DFT results

Within HSE06 on a learned potential's paths, La vacancy (V_La) diffusion in LaN₅Si₃ (P2₁2₁2₁) (ion charge: 3, path: the easiest) is found to have a migration barrier of 3.11 eV.
Within RPA+ on HSE06's orbitals, Se migration by the vacancy mechanism in InGaAs2 (ordered zinc-blende, on As's site, paired with a vacancy of As, charge +2) (remark: The guest and the vacancy have formal charges of one sign, so they may repel, and be kept together only by the definition; The program warned of gap_may_close; this method missed its lab check) is found to have a migration barrier (within the (0 0 1) plane) of 2.49 eV.
Within CCSD(T) embedded in RPA+, Ag migration by the interstitial mechanism in MoS2 (bulk 2H, charge +1) (remark: The program warned of gap_may_close; this method missed its lab check) is found to have a migration barrier (within the (0 0 1) plane) of 0.50 eV.
Within r²SCAN, migration of the Zr interstitial in zinc selenide (doubly positive, unpaired electrons: 2) (remark: The search reached its limit of time before it had tried every likely hop, so a lower path is likelier than usual; If the spin changes on the way, to 0 unpaired electrons, the barrier in r2SCAN could be as low as 0.74 eV; If the spin changes on the way, to 0 unpaired electrons, the barrier in HSE06 could be as low as 0.90 eV) is found to have a migration barrier (in all three dimensions) of 1.31 eV.
La migration by the vacancy mechanism in Al2O3 (corundum, on Al's site, paired with a vacancy of Al, charge -3) was studied in r²SCAN (remark: The lowest form has the vacancy as far from the guest as the definition allows, so they may repel, and be kept together only by the definition; this method missed its lab check), where its migration barrier (in all three dimensions) equals 2.70 eV.
Migration of the Au interstitial in rutile germanium dioxide (P4₂/mnm) (triply positive) was studied in HSE06, where its migration barrier (along [0 0 1]) equals 0.81 eV.
Migration of the K interstitial in zinc telluride (singly positive) was studied in RPA+ on HSE06's orbitals (remark: The lowest form's or the saddle's largest moves, in the smaller cell and then in HSE06, add up to over 0.8 Å, so HSE06's value is less sure; this method missed its lab check), where its migration barrier (in all three dimensions) equals 1.10 eV.
Within r²SCAN, migration of the Cl_O–V_O pair in β-gallium oxide (C2/m) (singly positive) is found to have a migration barrier (along [0 1 0]) of 3.76 eV, a top of the highest hop in which the guest moves of 3.14 eV, a upper bound on the migration barrier (within the (0 0 1) plane) of 4.29 eV and a upper bound on the migration barrier (in all three dimensions) of 4.33 eV.
Migration of the H interstitial in monoclinic zirconia (singly negative) was studied in r²SCAN (remark: this method missed its lab check), where its migration barrier (within the (1 0 0) plane) equals 1.49 eV.
Within RPA+ on HSE06's orbitals, migration of the N_O–V_O pair in rhombohedral lithium tantalate (singly positive) (remark: this method missed its lab check) is found to have a migration barrier (within the (0 0 1) plane) of 1.82 eV.
Migration of the Sc_B–V_B pair in zincblende boron arsenide (F-43m) (triply negative) was studied in r²SCAN, where its migration barrier (in all three dimensions) equals 3.44 eV.
Within r²SCAN, H migration by the interstitial mechanism in Ni (Fm-3m) (fcc) is found to have a migration barrier (in all three dimensions) of 0.40 eV.
Within RPA+ on HSE06's orbitals, Ti vacancy (V_Ti) diffusion in rutile titanium dioxide (net charge -4) (remark: not checked against measurements) is found to have a migration barrier (one hop, over the shortest distance, 2.95 Å) of 1.82 eV.
Zn vacancy (V_Zn) diffusion in beta-zinc diphosphide (P2₁/c) (ion charge: 2, path: the easiest) was studied in HSE06 on a learned potential's paths, where its migration barrier equals 1.58 eV.
Within r²SCAN, migration of the Br interstitial in diamond-cubic carbon (singly negative) (remark: r2SCAN's barrier changed by +0.36 eV from the smaller supercell to the larger, so it may not be converged in the cell's size; not checked against measurements) is found to have a migration barrier (in all three dimensions) of 5.88 eV.
Zr migration by the interstitial mechanism in Y3Al5O12 (Ia-3d) (garnet, charge +4) was studied in r²SCAN (remark: In r2SCAN a form with the displaced host atom further from the guest, or the host further rearranged, lies up to 0.2 eV below the lowest compact form), where its migration barrier (in all three dimensions) equals 1.95 eV.
Within RPA+ on r²SCAN's orbitals, migration of the Hf interstitial in ordered zincblende Si₀.₅Ge₀.₅ (net charge 0, unpaired electrons: 2) (remark: If the spin changes on the way, to 0 unpaired electrons, the barrier in HSE06 could be as low as 1.75 eV; r2SCAN's gap at that k-point is only 0.33 eV in one structure, and the RPA is unsure at small gaps) is found to have a migration barrier (in all three dimensions) of 1.98 eV.
Migration of the Sb interstitial in aluminum arsenide (singly positive) was studied in HSE06, where its migration barrier (in all three dimensions) equals 1.02 eV.
Within HSE06, Ge migration by the interstitial mechanism in SiC (P63mc) (4H, charge 0) is found to have a migration barrier (within the (0 0 1) plane) of 1.98 eV.
O migration by the vacancy mechanism in ScNbO4 (C2/m) (charge: -2, path: the easiest) was studied in r²SCAN on a learned potential's paths, where its migration barrier equals 0.71 eV.
Within HSE06, migration of the Cl interstitial in tetragonal tin monoxide (singly positive) (remark: this method missed its lab check) is found to have a migration barrier (within the (0 0 1) plane) of 1.21 eV.
Migration of the Mn interstitial in bixbyite scandium oxide (Ia-3) (triply positive, unpaired electrons: 4) was studied in r²SCAN, where its migration barrier (in all three dimensions) equals 0.96 eV.
Migration of the Li interstitial in rutile tin dioxide (singly positive) was studied in r²SCAN (remark: this method missed its lab check), where its migration barrier (along [0 0 1]) equals 0.13 eV.
Migration of the Hf interstitial in rhombohedral lanthanum aluminate (R-3c) (net charge +4) was studied in HSE06 (remark: In r2SCAN a form with the displaced host atom further from the guest, or the host further rearranged, lies up to 0.5 eV below the lowest compact form), where its migration barrier (in all three dimensions) equals 3.47 eV.